YCdSbTe in P3m1, temperature: 900, bands: hse06, carriers: holes, doping: 19 by AMSET without the carriers' screening of phonons (r2SCAN's bands fitted to HSE06's, with spin-orbit coupling) => p-type carrier mobility at 900 K computed with AMSET 33 cm2/V·s, μ_h (AMSET, 900 K, second-best axis) 38 cm2/V·s, POP share of the total hole scattering rate at 900 K (pure crystal) 95 %, hole POP scattering rate at 900 K (undoped crystal) 137.3 per ps, AMSET carrier mobility at a p-type doping level of 10¹⁹ cm⁻³ and T = 900 K 30 cm2/V·s, p-type conductivity at p = 10¹⁹ cm⁻³ and 900 K (AMSET) 48 S/cm
AgCu2Sc3Se6 in P31m, temperature: 900, bands: hse06, carriers: holes, doping: 19 by AMSET without the carriers' screening of phonons (r2SCAN's bands fitted to HSE06's, with spin-orbit coupling) => p-type carrier mobility at 900 K computed with AMSET 10 cm2/V·s, μ_h (AMSET, 900 K, second-best axis) 8 cm2/V·s, POP share of the total hole scattering rate at 900 K (pure crystal) 97 %, hole POP scattering rate at 900 K (undoped crystal) 235.6 per ps, AMSET carrier mobility at a p-type doping level of 10¹⁹ cm⁻³ and T = 900 K 10 cm2/V·s, p-type conductivity at p = 10¹⁹ cm⁻³ and 900 K (AMSET) 16 S/cm
Ga5Sb4P in I-4, temperature: 900, bands: hse06, carriers: holes, doping: 19 by AMSET without the carriers' screening of phonons (r2SCAN's bands fitted to HSE06's, with spin-orbit coupling) => p-type carrier mobility at 900 K computed with AMSET 147 cm2/V·s, μ_h (AMSET, 900 K, second-best axis) 150 cm2/V·s, POP share of the total hole scattering rate at 900 K (pure crystal) 77 %, hole POP scattering rate at 900 K (undoped crystal) 22.5 per ps, AMSET carrier mobility at a p-type doping level of 10¹⁹ cm⁻³ and T = 900 K 106 cm2/V·s, p-type conductivity at p = 10¹⁹ cm⁻³ and 900 K (AMSET) 170 S/cm
Os2HfSi in Fm-3m, temperature: 900, bands: hse06, carriers: holes, doping: 19 by AMSET without the carriers' screening of phonons (r2SCAN's bands fitted to HSE06's, with spin-orbit coupling) => p-type carrier mobility at 900 K computed with AMSET 91 cm2/V·s, μ_h (AMSET, 900 K, second-best axis) 91 cm2/V·s, POP share of the total hole scattering rate at 900 K (pure crystal) 90 %, hole POP scattering rate at 900 K (undoped crystal) 71.2 per ps, AMSET carrier mobility at a p-type doping level of 10¹⁹ cm⁻³ and T = 900 K 86 cm2/V·s, p-type conductivity at p = 10¹⁹ cm⁻³ and 900 K (AMSET) 138 S/cm
ZrCoBi in F-43m, temperature: 900, bands: hse06, carriers: holes, doping: 19 by AMSET without the carriers' screening of phonons (r2SCAN's bands fitted to HSE06's, with spin-orbit coupling) => p-type carrier mobility at 900 K computed with AMSET 16 cm2/V·s, μ_h (AMSET, 900 K, second-best axis) 16 cm2/V·s, POP share of the total hole scattering rate at 900 K (pure crystal) 90 %, hole POP scattering rate at 900 K (undoped crystal) 97.6 per ps, AMSET carrier mobility at a p-type doping level of 10¹⁹ cm⁻³ and T = 900 K 15 cm2/V·s, p-type conductivity at p = 10¹⁹ cm⁻³ and 900 K (AMSET) 25 S/cm
SnSe2 in I-42d, temperature: 900, bands: hse06, carriers: holes, doping: 19 by AMSET without the carriers' screening of phonons (r2SCAN's bands fitted to HSE06's, with spin-orbit coupling) => p-type carrier mobility at 900 K computed with AMSET 1 cm2/V·s, μ_h (AMSET, 900 K, second-best axis) 1 cm2/V·s, POP share of the total hole scattering rate at 900 K (pure crystal) 90 %, hole POP scattering rate at 900 K (undoped crystal) 586.7 per ps, AMSET carrier mobility at a p-type doping level of 10¹⁹ cm⁻³ and T = 900 K 1 cm2/V·s, p-type conductivity at p = 10¹⁹ cm⁻³ and 900 K (AMSET) 2 S/cm
Y3InTe6 in Cmc2_1, temperature: 900, bands: hse06, carriers: holes, doping: 19 by AMSET without the carriers' screening of phonons (r2SCAN's bands fitted to HSE06's, with spin-orbit coupling) => p-type carrier mobility at 900 K computed with AMSET 8 cm2/V·s, μ_h (AMSET, 900 K, second-best axis) 5 cm2/V·s, POP share of the total hole scattering rate at 900 K (pure crystal) 95 %, hole POP scattering rate at 900 K (undoped crystal) 266.2 per ps, AMSET carrier mobility at a p-type doping level of 10¹⁹ cm⁻³ and T = 900 K 8 cm2/V·s, p-type conductivity at p = 10¹⁹ cm⁻³ and 900 K (AMSET) 12 S/cm
La3Au3Bi2Sb2 in I2_13, temperature: 900, bands: hse06, carriers: holes, doping: 19 by AMSET without the carriers' screening of phonons (r2SCAN's bands fitted to HSE06's, with spin-orbit coupling) => p-type carrier mobility at 900 K computed with AMSET 28 cm2/V·s, μ_h (AMSET, 900 K, second-best axis) 28 cm2/V·s, POP share of the total hole scattering rate at 900 K (pure crystal) 96 %, hole POP scattering rate at 900 K (undoped crystal) 44.7 per ps, AMSET carrier mobility at a p-type doping level of 10¹⁹ cm⁻³ and T = 900 K 25 cm2/V·s, p-type conductivity at p = 10¹⁹ cm⁻³ and 900 K (AMSET) 72 S/cm